First-principles data

CaMgSn2Te4 (P4mm) (temperature: 300, bands: hse06, carriers: holes, doping: 19) was studied in AMSET without the carriers' screening of phonons (r²SCAN's bands fitted to HSE06's, with spin-orbit coupling), where its μh (AMSET, 300 K) equals 420 cm² V⁻¹ s⁻¹, its μh (AMSET, 300 K, second-best axis) equals 621 cm² V⁻¹ s⁻¹, its relative contribution of polar optical phonons to hole scattering in the pure crystal at 300 K equals 95 %, its polar optical phonon scattering rate of holes in the pure crystal at 300 K equals 40.7 per ps, its hole mobility at p = 10¹⁹ cm⁻³ and 300 K (AMSET) equals 388 cm² V⁻¹ s⁻¹ and its AMSET electrical conductivity at 300 K for a hole concentration of 10¹⁹ cm⁻³ equals 621 S/cm. Within AMSET without the carriers' screening of phonons (r²SCAN's bands fitted to HSE06's, with spin-orbit coupling), barium copper tin selenide (Ama2) is found to have a μh (AMSET, 300 K) of 30 cm² V⁻¹ s⁻¹, a (S²σ)_max for hole doping (AMSET, T = 300 K) of 7.3 μW/(cm K²), a p-type Seebeck coefficient S (10¹⁹ cm⁻³, 300 K, AMSET) of 332 μV/K, a dimensionless figure of merit at 300 K, optimized over hole concentration, for an assumed phonon thermal conductivity of 0.20, a μh (AMSET, 300 K, second-best axis) of 25 cm² V⁻¹ s⁻¹ and a polar optical phonon scattering rate of holes in the pure crystal at 300 K of 65.2 per ps. AgScSe2 (Fd-3m) (temperature: 300, bands: hse06, carriers: holes, doping: 19) was studied in AMSET without the carriers' screening of phonons (r²SCAN's bands fitted to HSE06's, with spin-orbit coupling), where its μh (AMSET, 300 K) equals 32 cm² V⁻¹ s⁻¹, its μh (AMSET, 300 K, second-best axis) equals 32 cm² V⁻¹ s⁻¹, its relative contribution of polar optical phonons to hole scattering in the pure crystal at 300 K equals 97 %, its polar optical phonon scattering rate of holes in the pure crystal at 300 K equals 98.8 per ps, its hole mobility at p = 10¹⁹ cm⁻³ and 300 K (AMSET) equals 28 cm² V⁻¹ s⁻¹ and its AMSET electrical conductivity at 300 K for a hole concentration of 10¹⁹ cm⁻³ equals 45 S/cm. Li2BaGeSe4 (I-42m) (temperature: 300, bands: hse06, carriers: holes, doping: 19) was studied in AMSET (r²SCAN's bands fitted to HSE06's, with spin-orbit coupling), where its μh (AMSET, 300 K) equals 18 cm² V⁻¹ s⁻¹, its μh (AMSET, 300 K, second-best axis) equals 22 cm² V⁻¹ s⁻¹, its relative contribution of polar optical phonons to hole scattering in the pure crystal at 300 K equals 98 %, its polar optical phonon scattering rate of holes in the pure crystal at 300 K equals 122.3 per ps, its hole mobility at p = 10¹⁹ cm⁻³ and 300 K (AMSET) equals 29 cm² V⁻¹ s⁻¹ and its AMSET electrical conductivity at 300 K for a hole concentration of 10¹⁹ cm⁻³ equals 46 S/cm. ordered Mg0.5Hg0.5SiAs2 (I-4) was studied in AMSET without the carriers' screening of phonons (r²SCAN's bands fitted to HSE06's, with spin-orbit coupling), where its μh (AMSET, 300 K) equals 118 cm² V⁻¹ s⁻¹, its (S²σ)_max for hole doping (AMSET, T = 300 K) equals 15.4 μW/(cm K²), its p-type Seebeck coefficient S (10¹⁹ cm⁻³, 300 K, AMSET) equals 242 μV/K, its dimensionless figure of merit at 300 K, optimized over hole concentration, for an assumed phonon thermal conductivity equals 0.24, its μh (AMSET, 300 K, second-best axis) equals 95 cm² V⁻¹ s⁻¹ and its polar optical phonon scattering rate of holes in the pure crystal at 300 K equals 31.5 per ps. Within AMSET (r²SCAN's bands fitted to HSE06's, with spin-orbit coupling), half-Heusler ZrIrAs (F-43m) (temperature: 300, bands: hse06, carriers: holes, doping: 19) is found to have a μh (AMSET, 300 K) of 201 cm² V⁻¹ s⁻¹, a μh (AMSET, 300 K, second-best axis) of 201 cm² V⁻¹ s⁻¹, a relative contribution of polar optical phonons to hole scattering in the pure crystal at 300 K of 93 %, a polar optical phonon scattering rate of holes in the pure crystal at 300 K of 17.1 per ps, a hole mobility at p = 10¹⁹ cm⁻³ and 300 K (AMSET) of 207 cm² V⁻¹ s⁻¹ and an AMSET electrical conductivity at 300 K for a hole concentration of 10¹⁹ cm⁻³ of 332 S/cm. Ba3Th3Au6Sb8 (R3) (temperature: 300, bands: hse06, carriers: holes, doping: 19) was studied in AMSET without the carriers' screening of phonons (r²SCAN's bands fitted to HSE06's, with spin-orbit coupling), where its μh (AMSET, 300 K) equals 61 cm² V⁻¹ s⁻¹, its μh (AMSET, 300 K, second-best axis) equals 61 cm² V⁻¹ s⁻¹, its relative contribution of polar optical phonons to hole scattering in the pure crystal at 300 K equals 97 %, its polar optical phonon scattering rate of holes in the pure crystal at 300 K equals 30.1 per ps, its hole mobility at p = 10¹⁹ cm⁻³ and 300 K (AMSET) equals 48 cm² V⁻¹ s⁻¹ and its AMSET electrical conductivity at 300 K for a hole concentration of 10¹⁹ cm⁻³ equals 77 S/cm.